o-HfO2 [Pca21, No. 29], F-Si pair (F_O–Si_Hf), charge +1, at a 3-fold site of O, C1 symmetry, atom: the defect's Si, with 4 O and 1 Hf as neighbours / r2SCAN / highest single-atom vibrational wavenumber with all other atoms frozen: 720 cm^-1 / Einstein wavenumber along the intermediate principal axis (all other atoms fixed): 651 cm^-1 / single-atom vibrational frequency in the softest direction with all other atoms frozen: 519 cm^-1
alpha-quartz SiO2 [P3221], Mg on Si's site next to P on Si's site, net spin 1 μB at charge -2 and 0 μB at charge -3 / DD-r2SCAN (remark: one charge is never the lowest (negative U); the pair isn't bound at some charges; an unsure charge correction) / (2−/3−) thermodynamic transition level above the valence band edge: 8.62 eV / (2−/3−) thermodynamic transition level below the conduction band edge: 1.96 eV
CH2CCHCCH_ads on iridium (100) / rev-vdW-DF2 (remark: this method missed its lab check) / chemisorption or physisorption energy (negative if bound): -5.82 eV / formation energy w.r.t. CH4(g) + H2(g): 3.55 eV
beta-Si3N4, substitutional Tc on the Si site (Tc_Si), net spin moment: 0 μB for charge -1, 1 μB for charge -2 / r2SCAN + one-dimensional multiphonon theory with HSE06 coupling (remark: the carrier changes its orbital on the way; from an extrapolated curve; such values missed their lab check badly, and real capture can be far faster) / σ_n (direct multiphonon, 300 K, q = -1): 1.6e-17 cm²
first transition state in the aqueous cleavage of the Si-Si bond of SiF-Si at a corner of a ten-atom cage cut from silicon and capped with H, as on a (111) face (a cluster model of silicon) by OH⁻ with N(CH3)4⁺, 3 further explicit waters, etchant at 1 mol/L, its parts already together, associative path; at this point: Si-O forms / B3LYP-D4/C-PCM / length of the Si–Si bond to the leaving group: 2.372 Å / imaginary frequency magnitude: 69 cm^-1 / Si-O distance (forming bond): 3.014 Å / entering group–reaction centre–leaving group angle: 173 °
Al(CH3CH(CH2)CH3)(N(CH3)2) adsorbed on Al-terminated D023-ZrAl3(110) / RPBE//rev-vdW-DF2 (remark: the same calculation in rev-vdW-DF2 missed its lab check) / formation energy taking Al(s), CH4(g), NH3(g) and H2(g) as the reference states: 4.46 eV
Ge(100)-(2×1), with one Br on each dimer atom, etch step (*Ge)2GeBr2 + H2O(g) → (*Ge)GeBr2(OH) + *GeH (H2O breaking the Ge-Ge back bond; once the site has reacted with 1 Br2), 1.28 nm² cell / HSE06-D3(BJ)//r2SCAN+rVV10 (remark: includes the strain of a crowded layer; its k-points omit Γ, so the gap may be too wide; one ligand starts as a bridge to another atom) / calculated E_g of the thin slab before reaction, surface states included: 1.41 eV / slab HOMO energy vs. vacuum before the reaction step: -6.20 eV / E_LUMO − E_vac of the slab before reaction: -4.79 eV
V_O + H near the interface of amorphous SiO2 on beta-Ga2O3(-201), distance into β-Ga2O3 from interface 1: 1.0 Å / TASK (remark: one site in one model; one charge is only metastable; the passivant doesn't stay bonded at the defect; its depth differs with its charge; the same calculation in HSE06 missed its lab check) / ε(+2/+1) above the β-Ga2O3 valence band maximum: -0.12 eV
Si(100)-(2×1):Br with Br–Si–Si–Br dimers, Cl atom (in Cl2MoO2; bonded to Mo; one of 2 alike) of reacted MoO2Cl2 (turned into BrCl2MoO2 (with Br from the slab, on Si)), surface coverage 0.85 nm⁻² / r2SCAN ΔSCF on r2SCAN+rVV10 geometries (remark: not checked against measurements; other products may be lower; less sure, as electrons probably drifted into a level that the hole pulls down) / Cl 2p3/2 binding energy minus that of Cl bonded to Mo in gaseous MoO2Cl2: -3.08 eV / final-state component ΔE_final of the Cl 2p3/2 shift from Cl bonded to Mo in MoO2Cl2 gas: -2.34 eV
gas-phase dipolar dissociation e⁻ + YCl3·THF → YCl2·THF⁺ + Cl⁻ + e⁻, thf: tetrahydrofuran / r2SCAN-D4//ωB97X-D3(BJ) (remark: not checked against measurements) / thermochemical reaction threshold ΔE(0 K): 7.31 eV
h-BN [P63/mmc, No. 194], Al-B pair (Al_B–B_N), at the measured lattice, charge +3, spin 1/2, about Cs symmetry, nucleus: B with 3 N at 1.43 to 1.55 Å, 2.47 Å from the atom with the most spin / HSE06 (remark: in a test radical the isotropic part was over 25% off the all-electron value) / boron-11 hyperfine tensor eigenvalue closest to zero: 10.9 MHz / intermediate-magnitude principal value of the ¹¹B hyperfine tensor: 13.3 MHz / ¹¹B hyperfine tensor eigenvalue of largest magnitude: 14.5 MHz / core spin-polarisation contribution to the ¹¹B Fermi contact term: -0.48 MHz
layered hexagonal (held flat) Al0.67Sc0.33N with C on 2.08% of the anion sites and O on 2.08% of the anion sites, zero pressure, one Al32Sc16CN46O SQS / r2SCAN+rVV10 / ECN of O: 3.7 / mean bond distance of O to its bonded neighbours: 2.009 Å / ECN of C: 4.8 / mean bond distance of C to its bonded neighbours: 2.040 Å
H3O⁺-promoted hydrolysis of the Si–N bond of the Si3N4 model cluster SiF3-NHSiH3 in water, 2 added explicit waters, c(etchant) = 1 mol/L, along the associative path / ωB97M-V/SMD//B3LYP-D4 (remark: this method missed its lab check) / G(reactant complex) − G(separated reactants) at 25 °C: 34.2 kJ mol⁻¹ / ΔG‡(TS1) vs. separated reactants (Si–O formation, 25 °C): 53.5 kJ mol⁻¹ / Gibbs free energy at 25 °C of adduct intermediate Int1 referenced to the infinitely separated reactants: 49.0 kJ mol⁻¹ / Gibbs energy ΔG of transition state 2 (transfer of hydrogen) relative to the infinitely separated reactants at 25 °C: 49.4 kJ mol⁻¹ / Gibbs free energy of the second intermediate (adduct) relative to the separated reactants at 25 °C: 7.1 kJ mol⁻¹ / ΔG‡ for Si-O bond formation via TS3 measured from the separated reactants at 25 °C: 22.7 kJ mol⁻¹
m-phase HfO2(001) on an amorphous SiO2 layer, Hf atom (bonded to 6 O at 2.07 to 2.37 Å; 2.0 Å from the defect's centre; 4.2 Å into the monoclinic HfO2 from the interface) at an O vacancy (charge -2; 5.9 Å into the monoclinic HfO2 from the interface) in a stack / r2SCAN ΔSCF on HSE06 geometries (remark: atoms' shifts narrowly missed their lab check; one small model of the interface; the frozen core made Hf's shifts 21% too large in test molecules) / ΔE_B(Hf 4f) relative to the average inside defect-free monoclinic HfO2: -2.18 eV
P occupying one C site near the interface between (11-20)-oriented 4H-SiC and its SiO2 overlayer, site 2.1 Å into 4H-SiC from slab interface 1 / HSE06 (remark: one site in one model; shallow levels aren't counted) / equilibrium charge state for E_F = E_VBM of 4H-SiC: 1 e / most stable charge state when E_F lies at the CBM of 4H-SiC: -1 e
Hf adatom on Fe(100) / RPBE / adatom–Fe bond length (shortest) at the lowest-barrier diffusion transition state: 2.30 Å / h_TS of the easiest hop (zero at the clean surface's outermost atom): 1.23 Å / q_Bader at the saddle point of the easiest hop: 0.76 e / absolute Hirshfeld spin moment of the adatom at the saddle point of the easiest hop: 0.55 μB
CoCp2 adsorbed on GaN(0001), with NH2 on three in four of the top Ga atoms and NH3 on the rest, coverage 0.95 per nm², intact / HSE06-D3//r2SCAN+rVV10 (remark: not checked against measurements; the slab has an unscreened polarization field) / E_slab+ads − E_slab − E_ads,free: -0.49 eV
AlN, C-O pair (C_N–O_N), charge +1, spin 1/2, about C1 symmetry, nucleus: Al with 3 N at 1.87 to 1.91 Å and 1 C at 1.95 Å, 1.95 Å from the atom with the most spin / DD-PBE0 on HSE06 geometries / aluminum-27 nuclear quadrupole coupling eQV_zz/h: 3.66 MHz / Voronoi spin population of the atom: 0.027 electrons
hydroxylated α-Al2O3(0001), with 15.3 bridging OH per nm², C atom (in a molecule with no bond to the surface; bonded to 3 H and N; one of 6 alike) of intact adsorbed SiH(NMe2)3, coverage 0.73 per nm² / PBEsol ΔSCF on r2SCAN+rVV10 geometries (remark: not checked against measurements) / chemical shift ΔE_b of the C 1s core level relative to C with 3 H and one N as bonded neighbours in an isolated HSi(NMe2)3 molecule: -1.41 eV
gaseous MnI(CO)5, name: pentacarbonyliodomanganese / G0W0@ωB97X-D3(BJ)//ωB97X-D3(BJ) (remark: not checked against measurements) / electron binding energy of occupied level 1, numbered downward from the highest with degenerate levels taken together: 8.5 eV / electron binding energy of occupied level 2, numbered downward from the highest with degenerate levels taken together: 9.4 eV / electron binding energy of occupied level 3, numbered downward from the highest with degenerate levels taken together: 9.6 eV / electron binding energy of occupied level 4, numbered downward from the highest with degenerate levels taken together: 9.9 eV / electron binding energy of occupied level 5, numbered downward from the highest with degenerate levels taken together: 15.0 eV / electron binding energy of occupied level 6, numbered downward from the highest with degenerate levels taken together: 15.3 eV
Al [Fm-3m, No. 225], random substitution of aluminum by zinc, defect-to-lattice-site ratio 25.0:100 / r2SCAN on PBEsol geometries / approximate relative contribution of aluminum to the PDOS at E_F: 61 % / approximate relative contribution of zinc to the PDOS at E_F: 39 %
thermal Ru ALD (Ru(dmpd)2 + H2O) on Ru(10-11), doses: 10 Pa for 2 s then 100 Pa for 10 s, with 5 s purges, dmpd: 2,4-dimethylpentadienyl / a mean-field microkinetic model on optB88-vdW//rev-vdW-DF2 (worse than guessing on published processes) (remark: this model missed its lab check; the model has no sink for the precursor's carbon, so any that stays limits growth; no growth of Ru, with solid C favoured; that may be false, as this functional puts deposition too far uphill) / net Ru gain per ALD cycle at a substrate temperature of 100 °C: 0.00 atoms/nm²
elementary step CF3C(O)O* + * → CF3CO* + O* on Rh(100) / RPBE//rev-vdW-DF2 (remark: not checked against measurements) / reaction energy at infinite separation of the adsorbed species: 0.33 eV
non-crystalline In–Ga–Zn oxide with [In]:[Ga]:[Zn] = 5:1:6, In atom (bonded to 4 O; to 5 O without the defect; 2.31 Å from the defect) at an O vacancy (charge +2; the missing O was bonded to 2 In and 2 Zn; nearest metals Zn at 2.1 Å, In at 2.2 Å, In at 2.3 Å, Zn at 2.4 Å and Zn at 3.2 Å) / HSE06 on r2SCAN geometries (remark: such values missed their lab check, which had only other elements; a learned potential made the glass) / ¹¹⁵In C_Q: -230 MHz
bixbyite In2O3 [Ia-3, No. 206], Mg-Zr pair (Mg_In–Zr_In), charge +1, spin 1/2, on the In site with 6 O at a mean 2.18 Å and the In site with 6 O at a mean 2.19 Å, about C1 symmetry, nucleus: In with 6 O at 2.12 to 2.29 Å, 2.29 Å from the atom with the most spin / PBEsol on HSE06 geometries (remark: the isotropic part lacks core polarization) / indium-115 isotropic HFC constant: -53.5 MHz / anisotropic ¹¹⁵In hyperfine interaction constant b (A∥ = a + 2b): -1.94 MHz
ordered Mg0.5Zn0.5O [Pmc21, No. 26], P in an interstitial position (P_i), ordered alloy / r2SCAN with HSE06 band edges (remark: a lower state may be missing; a charge may not be stable; the host's gap may be too narrow) / (0/−) thermodynamic transition level above the valence band edge: 3.84 eV / (0/−) thermodynamic transition level below the conduction band edge: 0.03 eV
4H-SiC:O (P63mc, 1.56% of Si sites, [O] = 7.6×10²⁰ cm⁻³), supercell with periodic neutral dopants, hexagonal site, 4 nearest-neighbour C, lattice vectors of the undoped host (r2SCAN), site symmetry m, scalar-relativistic (no SOC) / r2SCAN (remark: not checked against measurements; another form is close in energy, and other methods may prefer it) / calculated E − E_VBM of the second-lowest minority-spin impurity band in the gap, band average: 2.36 eV / calculated minimum of the second-lowest minority-spin dopant-induced band in the gap relative to the valence band maximum: 2.29 eV / calculated upper band edge of the second-lowest minority-spin defect band in the gap, relative to the valence band top: 2.52 eV / fractional occupancy of the second-lowest impurity band in the band gap, minority spin: 0.0 % / O-projected weight of the second-lowest minority-spin IB in the gap: 10 % / share of the second-lowest minority-spin intragap impurity band carried by the host atoms adjacent to the O dopant: 49 %
antipolar o-ZrO2 (001) film (Pbca, freestanding, 6 cation layers thick), indexed on a 10.1 × 5.3 × 5.1 Å cell, bare, doped with 2 N for O and 1 O vacancy per 53 Å² cell, dopants in the second cation layer / LDA on r2SCAN+rVV10 geometries (remark: not checked against measurements; includes a lasting rearrangement of the host; includes a move of the O vacancy to the surface) / dissolution energy of N from NH3 with formation of H2O: 2.609 eV per N / dopant-induced shift in the vacuum-level step ΔE_vac (dopant side minus far side): 0.66 eV
amorphous Ga2O3, O atom (bonded to 3 Ga; 2.84 Å from the defect) at interstitial H (charge -1; as a hydroxyl; nearest metals Ga at 2.4 Å, Ga at 2.5 Å, Ga at 2.7 Å, Ga at 2.9 Å and Ga at 3.2 Å) / LAK on r2SCAN geometries (remark: such values missed their lab check; a learned potential made the glass; metals trap two of the electrons; includes a lasting rearrangement of the glass) / electric quadrupole coupling constant C_Q of the O-17 nucleus: 6.30 MHz
MgO, substitutional Pd on the Mg site (Pd_Mg), charge -1, spin 1/2, about D4h symmetry, nucleus: Mg with 6 O at 1.99 to 2.12 Å, 4.23 Å from the atom with the most spin, mean of 4 alike / r2SCAN on HSE06 geometries (remark: the isotropic part lacks core polarization) / ²⁵Mg Fermi contact term a_iso: -3.31 MHz / b(²⁵Mg) = (A∥ − a)/2: -0.33 MHz